Simulation summary

Within r2SCAN meta-GGA, MnCoRuGa (F-43m) is found to have a nearest-neighbour Co–Ga distance of 2.55 angstrom, a nearest-neighbour Mn–Co distance of 2.55 angstrom and a nearest-neighbour Mn–Ru distance of 2.55 angstrom.